Simulation summary

slab model of the orthorhombic Pca21 ZrO₂ (001) surface (free-standing, 4 cation layers), polar direction c, O → 2 F exchanges at a density of 2 per 27 Å² per surface, face signs follow the as-cut polarization
functional: r2SCAN+rVV10
remark: not checked against measurements
energy of the parent bulk crystal relative to the bulk monoclinic (P21/c) phase: 34.8 meV per cation

glassy InGaZnO₄, O atom (neighbours Ga at 1.86 Å (which has 4 O), Zn at 1.99 Å (4 O), In at 2.14 Å (6 O); 2.71 Å from the defect) at an O vacancy (charge 0; the missing O was bonded to 3 In and 1 Zn; nearest metals In at 1.5 Å, In at 2.0 Å, In at 2.4 Å, Zn at 2.5 Å and Zn at 3.1 Å)
functional: r2SCAN with half a core hole
remark: such values missed their lab check; a learned potential made the glass
O K-edge XANES onset shift (same atom, with defect minus without): -0.15 eV
defect-induced shift of the same atom's O K-edge absorption centroid: -0.21 eV

monoclinic (P21/c) Hf0.25Zr0.75O2 with Ca on 3.12% of the cation sites and compensating vacancies on 1.56% of the O sites, stress-free, one quasi-random Zr24Hf7CaO63 cell
functional: r2SCAN+rVV10
average low-frequency dielectric constant at constant strain: 18.9
smallest principal component of the clamped static dielectric tensor: 15.7
second-largest principal static permittivity at constant strain: 19.9
maximum principal value of the clamped static dielectric tensor (constant strain): 21.3

reaction Al(CH3CH(CH2)CH3)(Cp)* → Al(CH3CH(CH2)CH3)* + (Cp)* on Al-terminated θ-CuAl2(001)
functional: harmonic transition-state theory on RPBE//rev-vdW-DF2
remark: a bond is so stretched that an adsorbate may be little more than its pieces; the path may not begin at the reactant's pose; no saddle was found on the path
log10 k_fwd (s⁻¹) at 200 °C: 13.0
log10 k_fwd (s⁻¹) at 300 °C: 13.1
log10 k_fwd (s⁻¹) at 400 °C: 13.1

bare Mo(110) surface, reaction [C4H9S]* + Ru(tmm)(CO)3 → [C4H9S]Ru(tmm)(CO)2* + CO (Ru(tmm)(CO)3 = tricarbonyl(trimethylenemethane)ruthenium) at a full inhibitor layer of butanethiol (bound by BuSH → C4H9S* + ½ H2; 5.9 per nm²), lateral cell area: 1.54 nm²
functional: optB88-vdW//r2SCAN+rVV10
remark: not checked against measurements; from a constrained structure, not a true saddle; other bonds change too
transition-state level, with the zero of energy at the separated reactants: 3.57 eV
activation barrier from the adsorbed state: 4.04 eV

bare W(110) surface, tricarbonyl(trimethylenemethane)ruthenium adsorbed on a full inhibitor layer of butanethiol (bound by BuSH → C4H9* + S* + ½ H2; 2.7 per nm²), less one molecule per cell,, lateral cell area: 1.48 nm²
functional: r2SCAN+rVV10
remark: not checked against measurements; the inhibitors move aside, over an unknown barrier
molecular E_ads, negative for exothermic adsorption: -4.01 eV

clean rutile SnO₂(110) surface, ligand transfer O* + Hhfac → O-H* + hfac*, which hands hfac to a top Sn atom (originally bonded to 5 O), lateral cell area of 1.29 nm²
functional: transition-state theory on HSE06-D3(BJ)//r2SCAN+rVV10
remark: not checked against measurements; a lower path may exist; sensitive to the slab's thickness
log10 of the rate constant (s⁻¹) from the adsorbed state at 150 °C: 11.6
log10 of the rate constant (s⁻¹) from the adsorbed state at 250 °C: 11.9
log10 of the rate constant (s⁻¹) from the adsorbed state at 350 °C: 12.1

beta-silicon nitride, Fe interstitial (Feᵢ), μ_tot(q = +2) = 4 μB, μ_tot(q = +1) = 3 μB
functional: DD-r2SCAN
remark: such values missed their lab check
E(q = +2, R_eq of q = +1) − E(q = +2, R_eq of q = +2): 0.62 eV
electron–phonon coupling strength (Huang–Rhys factor) in charge state +2, from the geometry of charge state +1: 7.1
ħΩ (charge +2, +2/+1 configuration coordinate): 76 meV
E(q = +1, R_eq of q = +2) − E(q = +1, R_eq of q = +1): 0.61 eV
electron–phonon coupling strength (Huang–Rhys factor) in charge state +1, from the geometry of charge state +2: 7.1
ħΩ (charge +1, +2/+1 configuration coordinate): 74 meV

orthorhombic antipolar ZrO₂ (space group No. 61, Pbca) containing magnesium on 3.12% of its cation sites and charge-balancing oxygen vacancies on 1.56% of its O sites, polar-phase (111) in-plane lattice, ε_∥ = -2%, this phase in its lowest-energy epitaxial orientation, single quasirandom Zr₃₁MgO₆₃ supercell
functional: r2SCAN+rVV10
effective coordination number around Mg: 5.8
d_mean(Mg), bond length: 2.109 Å
effective coordination number around Zr: 6.7
d_mean(Zr), bond length: 2.134 Å
effective coordination number around O: 3.4
d_mean(O), bond length: 2.132 Å

thermal ALD of Ru on Ru(0001) from Ru(C2H5)Cp(CO)2, then O3, doses: 10 Pa for 2 s then 100 Pa for 10 s, with 5 s purges
functional: a mean-field microkinetic model on RPBE//rev-vdW-DF2 (worse than guessing on published processes)
remark: this model missed its lab check; the model has no sink for the precursor's carbon, so any that stays limits growth; no growth of Ru, with solid RuO2 favoured; that may be false, as this functional puts deposition too far uphill
net growth per cycle of ruthenium at a deposition temperature of 100 °C: 0.00 atoms/nm²
net growth per cycle of ruthenium at a deposition temperature of 200 °C: 0.00 atoms/nm²

conversion of adsorbed TiBr₂ and adsorbed hydrogen into adsorbed TiBr and adsorbed HBr on N/Ti-terminated TiN(100)
functional: r2SCAN+rVV10//rev-vdW-DF2
remark: the same calculation in rev-vdW-DF2 missed its lab check; freeing the products takes more than this barrier; probably too high; only an estimate, as no saddle converged; a reactant or product has no intact minimum
activation barrier from reactants adsorbed at infinite separation: 2.92 eV

the gas-phase reaction SeBr2 → SeBr + Br
functional: r2SCAN-D4//PBE0-D3(BJ)
DH_298 (bond dissociation enthalpy): 200.3 kJ mol⁻¹

gas-phase reaction W(C6H6)2 → W(cyclo[CCHCHCHCHCH])(C6H6) + H
functional: rev-vdW-DF2//PBE0-D3(BJ)
remark: not checked against measurements
ΔH_298K of reaction: 392.3 kJ mol⁻¹

F_O in amorphous In-Ga-Zn-O (In:Ga:Zn = 1:3:2), n-type limit (E_F at the CBM), chemical potentials set by ½F₂ and ½O₂, original first shell of the O site: Ga at 1.85 Å, In at 2.09 and 2.09 Å
functional: DD-PBE0
remark: a learned potential made the glass; not checked against measurements; one site in one model
E_form, charge state +1: 0.04 eV
E_form, charge state -1: -0.39 eV

gaseous InMe2(iBu), name: isobutyldimethylindium
functional: B2GP-PLYP-D3(BJ)//ωB97X-D3(BJ)
remark: not checked against measurements
VIE: 8.50 eV
ionization energy (adiabatic): 7.51 eV
adiabatic electron affinity (EA_a): 0.25 eV
VDE (anion): 0.98 eV

disilicon dinitride oxide (Cmc2₁), vacant Si site (VSi), charge 0, atom: N with 2 N at 1.30 to 1.33 Å, part of the defect
functional: r2SCAN ΔSCF
remark: such values missed their lab check; less sure, as charge may have moved towards the hole
N 1s core-electron binding energy shift (ΔCEBE) relative to the pristine lattice: 3.83 eV
screening contribution to the N 1s binding-energy shift with respect to the pristine crystal: -0.93 eV

Si(111):F with one F per top Si, etch step (*Si)SiF3 + HF(g) → *SiH + SiF4(g) (HF breaking the last Si-Si back bond; once the site has reacted with 2 F2), lateral cell area of 1.15 nm²
functional: transition-state theory on RPBE//r2SCAN+rVV10
remark: r2SCAN+rVV10 missed its lab check on barriers; a lower path may exist; an adsorbed atom starts beneath the surface
log10(rate/s⁻¹) per free site, from the gas at 1 Torr and 25 °C: -25.5
log10(rate/s⁻¹) per free site, from the gas at 1 Torr and 250 °C: -13.4
log10(rate/s⁻¹) per free site, from the gas at 1 Torr and 600 °C: -6.9

diamond-cubic germanium, complex of C on a lattice site and Sb on a lattice site (CGe–SbGe), at the measured lattice, charge +1, atom: Sb with 1 C at 2.27 Å and 3 Ge at 2.67 Å, part of the defect
functional: HSE06 ΔSCF on r2SCAN geometries
remark: such values missed their lab check, which had only other elements; one k-point can split like atoms by about 0.3 eV
Sb 3d BE shift referenced to the antimony-on-germanium defect with charge +1: 0.31 eV

carbon (Fd3̄m), complex of Si on a lattice site and the H interstitial (Si_C–Hᵢ), charge +1, C1 symmetry, local vibrational mode: the 2nd highest of 2
functional: DFT (r2SCAN)
deuterium isotopic shift Δν in the harmonic approximation (D substituted for the defect H): -251.9 cm⁻¹
harmonic frequency ratio r = ω(H)/ω(D) for deuterium substitution of the defect's hydrogen: 1.176

GaMe3 adsorbed on bare monoclinic HfO2(001), adsorbed as the whole molecule, 0.95 per square nanometre
functional: r2SCAN+rVV10
remark: not checked against measurements; the surface is metastable, as it has a lower form
adsorbate binding energy E_b (more negative = stronger binding): -1.67 eV

oxygen vacancy in amorphous gallium–zinc oxide (Ga:Zn atomic ratio 1:1), averaged over O sites with 2 Ga + 1 Zn neighbours
functional: DFT (r2SCAN)
remark: a learned potential made the glass; not checked against measurements
energy referenced to the average over O sites, charge +2: 0.12 eV

the gas-phase dissociative ionization e⁻ + AsH → As + H⁺ + 2 e⁻
functional: ωB97M-V//ωB97X-D3(BJ)
remark: not checked against measurements
thermochemical reaction threshold ΔE(0 K): 16.23 eV

amorphous SiO₂ with 4.1 OH/nm², reaction [C4H10O3P]* + Ru(tmm)(CO)3 → [C4H10O3P]Ru(tmm)(CO)2* + CO (Ru(tmm)(CO)3 = tricarbonyl(trimethylenemethane)ruthenium) at a full inhibitor layer of butylphosphonic acid (bound by BuPO3H2 + OH* → PC4H10O3* + H2O; 3.4 per nm²), lateral cell area: 1.45 nm²
functional: r2SCAN+rVV10
remark: not checked against measurements; an unconfirmed saddle; one patch of a glass that a learned potential made; the slab has a lower form
transition-state level, with the zero of energy at the separated reactants: 1.12 eV
activation barrier from the adsorbed state: 1.89 eV

H at an interstitial site in amorphous In-Ga-Zn oxide (In:Ga:Zn = 5:1:3 at. ratio), simulation cell of 168 atoms, sample ID 4
functional: DFT (r2SCAN)
remark: a learned potential made the glass; the activation energy is too high, to judge by measurements
long-range E_m from the lowest-energy site in the +1 charge state: 1.41 eV

pristine Cu(111), N atom (in N2; bonded to N, and to Cu of the surface) of reacted N2O (split into N2 (on Cu) and O (on Cu)), adsorption density 1.14 nm⁻²
functional: r2SCAN on r2SCAN+rVV10 geometries
remark: other products may be lower
ground-state q_Bader(N): -0.40 e
Bader charge of N with the core hole (hole charge included): -0.80 e
increase in the adsorbate's Bader electron population with the core hole (an overestimate of the charge transfer): 0.95

pair of neutral Be and La atoms in vacuum, lowest potential curve found, separated-atom asymptote set to zero
functional: scalar-relativistic MP2
remark: not checked against measurements
interaction energy at a separation of 1 Å: 54.06 eV
interaction energy at a separation of 1.1 Å: 36.57 eV
interaction energy at a separation of 1.2 Å: 24.51 eV
interaction energy at a separation of 1.3 Å: 16.40 eV
interaction energy at a separation of 1.4 Å: 11.07 eV
interaction energy at a separation of 1.5 Å: 7.664 eV

the aqueous half-reaction [VOCl(OH)(H2O)2] + e⁻ ⇌ [VCl(OH)3(H2O)]⁻
functional: ωB97M-V/SMD//B3LYP-D4 with 12 explicit outer waters
remark: the method's mean absolute error on like measurements is 0.19 V
standard-state reduction potential referenced to SHE: 0.06 V

MgAl2O4 spinel (Fd-3m), Cu on Mg's site
functional: DD-RSH-CAM
remark: this method missed its lab check on levels
emission linewidth at 300 K for hole capture by the -1 charge state: 0.77 eV

substitutional Si on the Ta site in amorphous Ru₃₇Ta₃₇N₂₆, average over sites
functional: DFT (r2SCAN)
remark: a learned potential made the glass
Bader charge of Si: 1.63 e
Bader region volume of the Si atom: 8.4 Å3
magnetic moment on Si: 0.0 μ_B
nearest-neighbor distance of Si: 1.82 Å

pair of neutral Sc and Ag atoms in vacuum, Ag → Sc (at rest), vs. E_lab, classical scattering on the repulsive part of V(r), lowest state found
functional: scalar-relativistic r2SCAN
remark: not checked against measurements
elastic stopping cross section at 340 eV: 569 eV Å²
elastic stopping cross section at 1020 eV: 1050 eV Å²
elastic stopping cross section at 3399 eV: 1930 eV Å²
elastic stopping cross section at 10198 eV: 2950 eV Å²

SiO₂/Si(001) (model 2), Si atom (bonded to 4 Si at 2.33 to 2.44 Å; 1.3 Å from the defect's centre; 1.5 Å into the Si from the interface) at an O vacancy (charge 0; 0.9 Å into the Si from the interface) in a stack
functional: HSE06 ΔSCF
remark: atoms' shifts narrowly missed their lab check; one small model of the interface; the frozen core made Si's shifts 12% too large in test molecules
Si 2p chemical shift relative to the same atom in the absence of the defect: -0.77 eV

the reaction CH3NCH2* → CH3NCH* + H* on Ni-terminated δ-Ni2Si(100) (axes b < a < c)
functional: harmonic transition-state theory on r2SCAN+rVV10//rev-vdW-DF2
remark: the same calculation in rev-vdW-DF2 missed its lab check on barriers
log10 k_fwd (s⁻¹) at 200 °C: 10.0
log10 k_fwd (s⁻¹) at 300 °C: 10.4
log10 k_fwd (s⁻¹) at 400 °C: 10.6
log10(k_rev/s⁻¹) at 300 °C, per site at unit coverages: 9.1
log10 γ at 300 °C, γ = reaction probability per gas-surface collision: 0.0